DFT results

| formula | symmetry | theory | remark | E_mix (ref. Al3NPSb and Al3NPAs, both Cm) [meV atom⁻¹] |
|---|---|---|---|---|
| Al6N2P2SbAs | P1 | optB88-vdW | doubtful: it includes the strain energy of another functional's geometry | 10.44 |